First-principles data

compound  system  method  remark  result
otherwise clean Si(001)-2×1, strained by −3.0% in its plane  reaction SiH2* → SiH* + H* (decomposition of an adsorbed fragment; the group's H moves to a surface Si atom that is bonded to its site) bridging neighbouring atoms of two dimers in one row (Si and Si), 2.22 nm² cell  HSE06-D3(BJ)//r2SCAN+rVV10  not checked against measurements  reaction energy to the product, at the best site found -0.42 eV
extra Sn atom in amorphous SiOₓ with x = 1.5  average of the lowest-energy sites of the cells  PBEsol on r2SCAN geometries  not checked against measurements; the glass is a bond-switching model  (2+/+) level relative to the valence band maximum 0.21 eV
dissociation of gas-phase SiOCl2⁺ into SiCl2⁺ and O  -  ωB97M-V//ωB97X-D3(BJ)  not checked against measurements  ΔE of dissociation at 0 K 4.37 eV
W (110), bare  reaction MoCl5 → MoCl4* + Cl* at a full inhibitor layer of 1,2,4-triazole (bound by triazole → C2H3N3*; 2.7 per nm²), less one molecule per cell,, at a gas pressure of 10 Pa, in a 1.48 nm² simulation cell  transition-state theory on r2SCAN+rVV10  not checked against measurements; the product can fall back, so it assumes a further step that takes 1 s; with estimated vibrations  log10 of the net rate per site in s⁻¹ at 250 °C, for this reaction in the absence of competing ones -1.1; log10 of the net rate per site in s⁻¹ at 400 °C, for this reaction in the absence of competing ones -0.7; log10 of the net rate per site in s⁻¹ at 550 °C, for this reaction in the absence of competing ones -0.4
BN(CH3)2/Mo(321)  -  rev-vdW-DF2  this method missed its lab check  formation energy (gas-phase reference states: BH3, NH3, CH4, H2) -1.43 eV
the gas-phase dissociative electron attachment e⁻ + SiF2(OSiH3) → SiF2 + SiH3O⁻  -  PBE0-D3(BJ)//ωB97X-D3(BJ)  not checked against measurements  minimum energy thermochemically required for the reaction at 0 K 0.58 eV
reaction Rh(CH2CHCHCH2)(Cp)* + O* → Rh(CH2CHCHCH)(Cp)* + OH* on Rh(111)  -  rev-vdW-DF2  this method puts whole depositions too far uphill  reaction energy with each species adsorbed separately -0.37 eV
intermediate of the gas-phase ligand exchange Ir(acac)(cod) + Si2H6 → IrH(cod) + CH3C(O)CHC(CH3)OSiH2SiH3  singlet, whose only reacting bonds are the old Ir-O and the new Ir-H; acac: acetylacetonate, cod: 1,5-cyclooctadiene  PBE0-D3(BJ)//ωB97X-D3(BJ)  not checked against measurements  H_rel (298 K, separated reactants as zero) -53.5 kJ mol⁻¹